Simulation summary

YHTe in P6̄m2 was studied in PBE, where its formation energy equals -1.2 eV/atom.

Within r2SCAN+rVV10, CsTlAg₂Se₂ in P4mm is found to have a calculated band gap of 1.2 eV.

Cs₂K₂RhO₄ in C2/m was studied in r2SCAN, where its volume equals 22 Å³/atom.

Within r2SCAN, ScPdCuAu in P4/nmm is found to have a density of 10.65 g/cm³, an energy above competing phases of 83 meV/atom, a cohesive energy of 4.45 eV/atom and a states at Fermi level of 0.26 per eV per atom.

Within r2SCAN, Co₂HfAl in Fm3̄m is found to have a largest atomic moment of 1.17 μB, a magnetisation of 0.00 T, a size of the spin polarisation at Fermi level of 0.0 % and a lead of parallel spins over the best other order of -37 meV per magnetic atom. Experimentally, Co2HfAl (Fm-3m) has a saturation moment per atom of 0.203 μB (at 4.2 or 5 K).

ScTi3S6 in P1 was studied in r2SCAN, where its volume equals 19 Å³/atom.

alpha-PbSnF4 in P4/nmm was studied in optB86b-vdW, where its formation energy equals -2.4 eV/atom.

KBe₄AsSe₃ in Amm2 was studied in rev-vdW-DF2, where its density equals 3.34 g/cm³ and its energy above competing phases equals 54 meV/atom.

NaMn₄O₈ in C2/m was studied in r2SCAN+U+rVV10 (remark: the magnetic order is undecided), where its largest atomic moment equals 3.32 μB, its magnetisation equals 0.36 T and its lead of parallel spins over the best other order equals -7 meV per magnetic atom.

Within r2SCAN, CsRbS in F4̄3m is found to have a calculated band gap of 2.3 eV.

Gd₂CSe in P6₃/mmc was studied in PBE, where its net magnetic moment equals 3.5 μB/atom.

Within PBE, Cu₄FeS₁₂ in P2/m is found to have a net magnetic moment of 0.0 μB/atom.

Within r2SCAN+U, K₂Mn₃F₁₂ in R3m is found to have a volume of 17 Å³/atom.

CuNiO2 in C2 was studied in r2SCAN+U, where its formation energy equals -1.0 eV/atom.

KAg2FeV2O8 in P-3 was studied in r2SCAN, where its formation energy equals -1.9 eV/atom.

Y₂BiAlO₆ in Cmc2₁ was studied in r2SCAN, where its volume equals 14 Å³/atom.

LiIrB in Pnma was studied in r2SCAN, where its formation energy equals -0.4 eV/atom.

Within r2SCAN+rVV10, IrSb₂ in P2₁/c is found to have a net magnetic moment of 0.0 μB/atom.

Within r2SCAN+rVV10, AgIn₃As₂Te₂ in Pmc2₁ is found to have a density of 5.80 g/cm³, a cohesive energy of 3.10 eV/atom and a states at Fermi level of 0.005 per eV per atom.

YSc(BO3)2 in R-3 was studied in r2SCAN, where its density equals 3.83 g/cm³, its energy above competing phases equals 11 meV/atom and its cohesive energy equals 7.07 eV/atom.

MgNi₂TeO₆ in R3 was studied in r2SCAN+U, where its calculated least direct gap equals 2.76 eV.

CuCd₂InS₄ in I4̄2m was studied in HSE06, where its calculated least direct gap equals 1.50 eV.

Within r2SCAN, Li4MnOCl4 in P3m1 is found to have a largest atomic moment of 4.04 μB, a magnetisation of 0.00 T and a lead of parallel spins over the best other order of -115 meV per magnetic atom.

Within r2SCAN+rVV10, RbAuCl₂ in P4/mmm is found to have a net magnetic moment of 0.0 μB/atom.